Formula; Case; Theory; Remark; ¹¹⁵In NMR quadrupolar coupling parameter C_Q [MHz]
InGaZnO4 with an amorphous structure; "In atom (bonded to 6 O; 3.71 Å from the defect) at interstitial H (charge +1; as a hydroxyl; nearest metals In at 2.5 Å, In at 2.7 Å, Ga at 2.7 Å, Ga at 2.9 Å and In at 3.1 Å)"; LAK on r2SCAN geometries; "such values missed their lab check, which had only other elements; a learned potential made the glass"; 214